Relaxed structures from a DFT study of interstitial Li at the Si core of the 30° Shockley partial in SiC (F-43m)

They can include metastable forms and reference structures, such as a clean host or a free molecule. Learned potentials proposed many of the starting structures, and made any amorphous part.

The defect in the perfect supercell (C288LiSi288, charge +1), relaxed in r2SCAN:
577
Lattice="16.0065 -15.0911 0 16.0065 15.0911 0 0 0 12.3218" pbc="T T T"
C 16.007 -13.203 0
Si 17.785 -12.575 0
C 12.449 -10.688 0
C 17.784 -10.689 0
Si 14.228 -10.059 0
Si 19.561 -10.061 0
C 8.893 -8.174 0
C 14.227 -8.174 0
C 19.561 -8.175 0
Si 10.671 -7.545 0
Si 16.005 -7.545 0
C 10.671 -5.659 0
C 16.006 -5.659 0
Si 7.116 -5.03 0
Si 12.45 -5.031 0
Si 17.782 -5.03 0
C 7.114 -3.144 0
C 12.45 -3.144 0
C 17.785 -3.144 0
C 23.118 -3.142 -0.001
Si 3.56 -2.515 0
Si 8.893 -2.517 0
Si 14.228 -2.517 0
Si 19.561 -2.515 0
C 3.557 -0.629 0
C 8.893 -0.629 0
C 14.229 -0.63 0
C 19.563 -0.629 0
C 30.237 -0.623 0
Si 0.004 0.005 0
Si 5.336 -0.001 0
Si 10.671 -0.004 0
Si 16.007 -0.003 0
Si 21.34 0.002 0
C 5.334 1.885 0
C 10.671 1.885 0
C 16.008 1.885 0
C 21.342 1.887 0
C 26.678 1.889 0
Si 7.111 2.51 -0.001
Si 12.45 2.508 0
Si 17.787 2.513 0
Si 23.12 2.517 0
Si 28.456 2.518 0
C 7.109 4.397 0
C 12.451 4.401 -0.001
C 17.787 4.401 0
C 23.121 4.402 0
Si 19.567 5.03 0
Si 24.9 5.032 0
C 19.566 6.916 0
Si 21.345 7.546 0
C 16.007 9.431 -0.001
C 21.343 9.432 0
Si 17.792 10.062 0
C 17.786 11.947 0
Si 15.118 -12.573 1.54
C 15.117 -10.689 1.54
C 20.451 -10.69 1.54
Si 11.56 -10.059 1.54
Si 16.895 -10.06 1.54
C 11.56 -8.174 1.54
C 16.895 -8.174 1.54
C 22.229 -8.175 1.54
Si 8.005 -7.545 1.54
Si 13.338 -7.545 1.54
Si 18.671 -7.546 1.54
Si 23.999 -7.549 1.54
C 8.004 -5.659 1.54
C 13.339 -5.659 1.54
C 18.672 -5.66 1.54
C 23.988 -5.659 1.54
Si 9.783 -5.031 1.54
Si 15.116 -5.031 1.54
Si 20.447 -5.029 1.54
Si 25.717 -4.98 1.54
C 4.447 -3.144 1.54
C 9.782 -3.144 1.54
C 15.117 -3.144 1.54
C 20.452 -3.144 1.54
C 25.781 -3.124 1.54
Si 6.226 -2.516 1.54
Si 11.561 -2.517 1.54
Si 16.895 -2.516 1.54
Si 22.226 -2.512 1.54
Si 27.567 -2.504 1.54
C 0.89 -0.628 1.54
C 6.225 -0.629 1.54
C 11.56 -0.63 1.54
C 16.896 -0.629 1.54
C 22.231 -0.628 1.54
C 27.567 -0.626 1.54
Si 2.67 0.001 1.54
Si 8.003 -0.003 1.54
Si 13.339 -0.004 1.54
Si 18.674 0 1.54
Si 24.007 0.005 1.54
Si 29.347 0.006 1.54
C 2.667 1.886 1.54
C 8.003 1.885 1.54
C 13.339 1.885 1.54
C 18.675 1.886 1.54
C 24.01 1.888 1.54
C 29.345 1.888 1.54
Si 4.445 2.514 1.54
Si 9.781 2.509 1.54
Si 15.12 2.509 1.54
Si 20.453 2.515 1.54
Si 25.788 2.519 1.54
C 9.78 4.401 1.54
C 15.12 4.398 1.54
C 20.454 4.402 1.54
C 25.788 4.403 1.54
Si 6.22 5.027 1.54
Si 11.56 5.015 1.54
Si 16.901 5.027 1.54
Si 22.233 5.031 1.54
C 11.56 6.912 1.54
C 16.9 6.916 1.54
C 22.232 6.917 1.54
Si 13.41 7.495 1.54
Si 18.681 7.545 1.54
Li 11.56 8.803 1.54
C 13.343 9.433 1.54
C 18.676 9.432 1.54
Si 15.132 10.066 1.54
Si 20.457 10.061 1.54
C 15.117 11.949 1.54
Si 16.902 12.579 1.54
C 16.007 -13.203 3.08
Si 17.785 -12.575 3.081
C 12.449 -10.688 3.08
C 17.784 -10.689 3.08
Si 14.228 -10.059 3.08
Si 19.561 -10.061 3.081
C 8.893 -8.174 3.08
C 14.227 -8.174 3.08
C 19.561 -8.175 3.08
Si 10.671 -7.545 3.08
Si 16.005 -7.545 3.08
Si 21.336 -7.546 3.082
C 10.671 -5.659 3.08
C 16.006 -5.659 3.08
C 21.336 -5.66 3.082
Si 7.116 -5.03 3.08
Si 12.45 -5.031 3.08
Si 17.782 -5.03 3.081
Si 23.105 -5.026 3.088
C 7.115 -3.144 3.08
C 12.45 -3.144 3.08
C 17.785 -3.144 3.08
C 23.118 -3.142 3.081
C 28.46 -3.123 3.087
Si 3.56 -2.515 3.081
Si 8.893 -2.517 3.08
Si 14.228 -2.517 3.08
Si 19.561 -2.515 3.081
Si 24.89 -2.502 3.088
C 3.557 -0.629 3.081
C 8.893 -0.629 3.08
C 14.228 -0.63 3.08
C 19.564 -0.629 3.08
C 24.898 -0.623 3.082
C 30.237 -0.623 3.081
Si 0.004 0.005 3.081
Si 5.336 -0.001 3.081
Si 10.671 -0.004 3.081
Si 16.007 -0.003 3.081
Si 21.34 0.002 3.081
Si 26.676 0.006 3.082
C 5.334 1.885 3.08
C 10.671 1.885 3.08
C 16.008 1.885 3.081
C 21.342 1.887 3.08
C 26.678 1.889 3.08
Si 7.111 2.51 3.081
Si 12.45 2.508 3.081
Si 17.787 2.513 3.081
Si 23.12 2.517 3.081
Si 28.456 2.518 3.081
C 7.109 4.397 3.081
C 12.451 4.401 3.081
C 17.787 4.401 3.081
C 23.121 4.402 3.08
Si 8.884 5.015 3.083
Si 14.236 5.015 3.085
Si 19.567 5.03 3.081
Si 24.9 5.032 3.08
C 8.874 6.906 3.087
C 14.243 6.906 3.092
C 19.566 6.916 3.081
Si 10.635 7.495 3.14
Si 16.024 7.544 3.085
Si 21.345 7.546 3.081
C 10.669 9.434 3.084
C 16.007 9.431 3.081
C 21.343 9.432 3.08
Si 12.485 10.112 3.14
Si 17.792 10.062 3.081
C 17.786 11.947 3.081
Si 14.24 12.589 3.083
Si 15.118 -12.574 4.621
C 15.117 -10.689 4.621
C 20.451 -10.69 4.621
Si 11.56 -10.059 4.621
Si 16.895 -10.06 4.621
C 11.56 -8.174 4.621
C 16.895 -8.174 4.621
C 22.225 -8.176 4.622
Si 8.005 -7.545 4.621
Si 13.338 -7.545 4.621
Si 18.671 -7.546 4.621
Si 23.996 -7.547 4.63
C 8.004 -5.659 4.62
C 13.338 -5.659 4.621
C 18.672 -5.659 4.621
C 24.008 -5.66 4.62
Si 9.783 -5.031 4.621
Si 15.116 -5.031 4.621
Si 20.447 -5.029 4.623
Si 25.78 -5.024 4.631
C 4.447 -3.144 4.621
C 9.782 -3.144 4.621
C 15.117 -3.144 4.621
C 20.451 -3.144 4.621
C 25.788 -3.142 4.62
Si 6.226 -2.516 4.621
Si 11.56 -2.517 4.621
Si 16.895 -2.516 4.621
Si 22.226 -2.512 4.623
Si 27.564 -2.501 4.63
C 0.89 -0.628 4.621
C 6.225 -0.629 4.621
C 11.561 -0.63 4.621
C 16.896 -0.63 4.621
C 22.231 -0.628 4.621
C 27.566 -0.623 4.622
Si 2.67 0.001 4.621
Si 8.003 -0.003 4.621
Si 13.339 -0.004 4.621
Si 18.674 0 4.621
Si 24.007 0.005 4.623
Si 29.347 0.006 4.622
C 2.667 1.887 4.621
C 8.003 1.885 4.621
C 13.34 1.885 4.621
C 18.675 1.886 4.621
C 24.009 1.889 4.621
C 29.345 1.888 4.621
Si 4.445 2.514 4.621
Si 9.781 2.509 4.622
Si 15.12 2.509 4.622
Si 20.453 2.515 4.621
Si 25.788 2.519 4.621
C 9.781 4.399 4.622
C 15.121 4.397 4.624
C 20.454 4.401 4.621
C 25.788 4.403 4.621
Si 6.22 5.027 4.622
Si 11.562 5.014 4.628
Si 16.901 5.027 4.622
Si 22.233 5.031 4.621
C 11.564 6.906 4.638
C 16.901 6.915 4.624
C 22.232 6.917 4.621
Si 13.344 7.542 4.627
Si 18.681 7.545 4.622
C 13.35 9.432 4.638
C 18.676 9.432 4.621
Si 15.133 10.065 4.628
Si 20.457 10.061 4.621
C 15.12 11.949 4.622
Si 16.901 12.579 4.622
C 16.006 -13.204 6.161
Si 17.785 -12.575 6.161
C 12.449 -10.689 6.161
C 17.784 -10.69 6.161
Si 14.227 -10.059 6.161
Si 19.561 -10.061 6.161
C 8.893 -8.174 6.161
C 14.227 -8.174 6.161
C 19.561 -8.175 6.161
Si 10.671 -7.545 6.161
Si 16.005 -7.545 6.161
Si 21.335 -7.546 6.163
C 10.671 -5.659 6.161
C 16.006 -5.659 6.161
C 21.34 -5.659 6.161
Si 7.116 -5.03 6.161
Si 12.449 -5.031 6.161
Si 17.782 -5.03 6.161
Si 23.115 -5.028 6.163
C 7.115 -3.144 6.161
C 12.45 -3.144 6.161
C 17.784 -3.144 6.161
C 23.12 -3.143 6.161
C 28.456 -3.142 6.162
Si 3.56 -2.514 6.161
Si 8.893 -2.516 6.161
Si 14.228 -2.517 6.161
Si 19.561 -2.514 6.161
Si 24.895 -2.511 6.163
C 3.558 -0.629 6.161
C 8.893 -0.629 6.161
C 14.229 -0.63 6.161
C 19.563 -0.629 6.161
C 24.899 -0.627 6.161
C 30.235 -0.628 6.161
Si 0.002 0.002 6.161
Si 5.336 -0.001 6.161
Si 10.671 -0.004 6.161
Si 16.007 -0.003 6.161
Si 21.34 0.002 6.161
Si 26.676 0.006 6.163
C 5.335 1.886 6.161
C 10.672 1.885 6.161
C 16.008 1.884 6.161
C 21.342 1.887 6.161
C 26.677 1.889 6.161
Si 7.113 2.513 6.161
Si 12.451 2.508 6.162
Si 17.787 2.513 6.161
Si 23.12 2.518 6.161
Si 28.456 2.518 6.161
C 7.113 4.401 6.161
C 12.452 4.397 6.163
C 17.787 4.4 6.161
C 23.121 4.403 6.161
Si 8.889 5.026 6.163
Si 14.231 5.025 6.162
Si 19.567 5.03 6.161
Si 24.899 5.032 6.161
C 8.891 6.916 6.162
C 14.23 6.915 6.161
C 19.566 6.916 6.162
Si 10.667 7.543 6.172
Si 16.013 7.544 6.162
Si 21.345 7.546 6.161
C 10.672 9.431 6.161
C 16.012 9.431 6.163
C 21.344 9.432 6.161
Si 12.45 10.066 6.172
Si 17.792 10.062 6.162
C 17.787 11.947 6.161
Si 14.231 12.58 6.163
Si 15.117 -12.574 7.701
C 15.117 -10.689 7.701
C 20.452 -10.69 7.701
Si 11.56 -10.059 7.701
Si 16.894 -10.06 7.701
C 11.56 -8.174 7.701
C 16.894 -8.174 7.701
C 22.229 -8.175 7.701
Si 8.005 -7.545 7.701
Si 13.338 -7.545 7.701
Si 18.67 -7.546 7.701
Si 24.004 -7.546 7.701
C 8.004 -5.659 7.701
C 13.338 -5.659 7.701
C 18.673 -5.659 7.701
C 24.009 -5.659 7.701
Si 9.783 -5.031 7.701
Si 15.116 -5.031 7.701
Si 20.449 -5.029 7.701
Si 25.784 -5.027 7.701
C 4.448 -3.144 7.701
C 9.782 -3.144 7.701
C 15.117 -3.145 7.701
C 20.452 -3.144 7.701
C 25.788 -3.143 7.701
Si 6.227 -2.515 7.701
Si 11.561 -2.517 7.701
Si 16.895 -2.516 7.701
Si 22.228 -2.513 7.701
Si 27.565 -2.509 7.701
C 0.89 -0.628 7.701
C 6.225 -0.629 7.701
C 11.561 -0.63 7.701
C 16.896 -0.63 7.701
C 22.231 -0.628 7.701
C 27.566 -0.626 7.701
Si 2.669 0.001 7.701
Si 8.003 -0.002 7.701
Si 13.34 -0.004 7.701
Si 18.674 -0.001 7.701
Si 24.008 0.003 7.701
Si 29.346 0.004 7.701
C 2.667 1.886 7.701
C 8.003 1.886 7.701
C 13.341 1.883 7.701
C 18.675 1.886 7.701
C 24.01 1.888 7.701
C 29.345 1.888 7.701
Si 4.446 2.514 7.701
Si 9.781 2.511 7.701
Si 15.119 2.511 7.701
Si 20.453 2.515 7.701
Si 25.787 2.519 7.701
C 9.782 4.4 7.701
C 15.119 4.4 7.701
C 20.454 4.401 7.701
C 25.788 4.403 7.701
Si 6.222 5.029 7.701
Si 11.56 5.024 7.701
Si 16.899 5.028 7.701
Si 22.233 5.031 7.701
C 11.562 6.914 7.701
C 16.898 6.915 7.701
C 22.233 6.917 7.701
Si 13.341 7.544 7.701
Si 18.679 7.545 7.701
C 13.342 9.431 7.701
C 18.678 9.432 7.701
Si 15.123 10.063 7.701
Si 20.457 10.061 7.701
C 15.118 11.947 7.701
Si 16.899 12.578 7.701
C 16.006 -13.204 9.241
Si 17.785 -12.575 9.241
C 12.449 -10.689 9.241
C 17.784 -10.69 9.241
Si 14.227 -10.059 9.241
Si 19.561 -10.061 9.241
C 8.893 -8.174 9.241
C 14.227 -8.174 9.241
C 19.561 -8.175 9.241
Si 10.671 -7.545 9.241
Si 16.005 -7.545 9.241
Si 21.336 -7.546 9.24
C 10.671 -5.659 9.241
C 16.006 -5.659 9.241
C 21.34 -5.659 9.241
Si 7.116 -5.03 9.241
Si 12.449 -5.031 9.241
Si 17.782 -5.03 9.241
Si 23.115 -5.028 9.239
C 7.115 -3.144 9.241
C 12.45 -3.144 9.241
C 17.784 -3.144 9.241
C 23.12 -3.143 9.241
C 28.456 -3.142 9.24
Si 3.56 -2.514 9.241
Si 8.893 -2.516 9.241
Si 14.228 -2.517 9.241
Si 19.561 -2.514 9.241
Si 24.895 -2.511 9.239
C 3.558 -0.629 9.241
C 8.893 -0.63 9.241
C 14.229 -0.63 9.242
C 19.563 -0.629 9.241
C 24.899 -0.627 9.241
C 30.235 -0.628 9.241
Si 0.002 0.002 9.241
Si 5.336 -0.001 9.241
Si 10.671 -0.004 9.241
Si 16.007 -0.003 9.241
Si 21.34 0.002 9.241
Si 26.676 0.006 9.24
C 5.335 1.886 9.241
C 10.671 1.885 9.241
C 16.008 1.884 9.241
C 21.342 1.887 9.241
C 26.677 1.889 9.241
Si 7.113 2.513 9.241
Si 12.451 2.508 9.24
Si 17.787 2.513 9.241
Si 23.12 2.518 9.241
Si 28.456 2.518 9.241
C 7.113 4.401 9.241
C 12.452 4.397 9.239
C 17.787 4.4 9.241
C 23.121 4.403 9.241
Si 8.889 5.026 9.24
Si 14.231 5.025 9.24
Si 19.567 5.03 9.241
Si 24.899 5.032 9.241
C 8.891 6.916 9.24
C 14.23 6.915 9.241
C 19.566 6.916 9.241
Si 10.667 7.543 9.23
Si 16.013 7.544 9.24
Si 21.345 7.546 9.241
C 10.672 9.431 9.242
C 16.012 9.431 9.239
C 21.344 9.432 9.242
Si 12.45 10.066 9.23
Si 17.792 10.062 9.24
C 17.787 11.947 9.241
Si 14.231 12.58 9.24
Si 15.118 -12.574 10.781
C 15.117 -10.689 10.781
C 20.451 -10.69 10.781
Si 11.56 -10.059 10.781
Si 16.895 -10.06 10.781
C 11.56 -8.174 10.782
C 16.895 -8.174 10.782
C 22.225 -8.176 10.78
Si 8.005 -7.545 10.782
Si 13.338 -7.545 10.782
Si 18.671 -7.546 10.781
Si 23.996 -7.547 10.772
C 8.004 -5.659 10.782
C 13.338 -5.659 10.781
C 18.672 -5.659 10.781
C 24.008 -5.66 10.783
Si 9.783 -5.031 10.782
Si 15.116 -5.031 10.781
Si 20.447 -5.029 10.78
Si 25.78 -5.025 10.771
C 4.447 -3.144 10.782
C 9.782 -3.144 10.782
C 15.117 -3.144 10.782
C 20.451 -3.144 10.781
C 25.788 -3.142 10.783
Si 6.226 -2.516 10.781
Si 11.56 -2.517 10.782
Si 16.895 -2.516 10.781
Si 22.226 -2.512 10.78
Si 27.564 -2.501 10.772
C 0.89 -0.628 10.781
C 6.225 -0.629 10.781
C 11.561 -0.63 10.782
C 16.896 -0.63 10.781
C 22.231 -0.628 10.781
C 27.566 -0.623 10.78
Si 2.67 0.001 10.781
Si 8.003 -0.003 10.781
Si 13.339 -0.004 10.782
Si 18.674 0 10.781
Si 24.007 0.005 10.78
Si 29.347 0.006 10.78
C 2.667 1.886 10.781
C 8.003 1.885 10.781
C 13.34 1.885 10.781
C 18.675 1.886 10.781
C 24.009 1.889 10.781
C 29.345 1.888 10.781
Si 4.445 2.514 10.781
Si 9.781 2.509 10.78
Si 15.12 2.509 10.78
Si 20.453 2.515 10.781
Si 25.788 2.519 10.781
C 9.781 4.399 10.78
C 15.121 4.397 10.779
C 20.454 4.402 10.781
C 25.788 4.403 10.782
Si 6.22 5.027 10.78
Si 11.562 5.014 10.774
Si 16.901 5.027 10.78
Si 22.233 5.031 10.781
C 11.564 6.906 10.765
C 16.901 6.915 10.779
C 22.232 6.917 10.781
Si 13.344 7.542 10.776
Si 18.681 7.545 10.78
C 13.35 9.432 10.765
C 18.676 9.432 10.781
Si 15.133 10.065 10.774
Si 20.457 10.061 10.782
C 15.12 11.949 10.78
Si 16.901 12.579 10.78
Si 21.336 -7.546 12.321
C 21.336 -5.66 12.32
Si 23.105 -5.026 12.315
C 28.46 -3.123 12.316
Si 24.89 -2.501 12.315
C 24.898 -0.623 12.32
Si 26.676 0.006 12.321
Si 8.884 5.015 12.319
Si 14.236 5.015 12.317
C 8.874 6.906 12.316
C 14.243 6.906 12.31
Si 10.635 7.495 12.262
Si 16.024 7.544 12.317
C 10.669 9.433 12.319
Si 12.485 10.112 12.262
Si 14.24 12.589 12.319
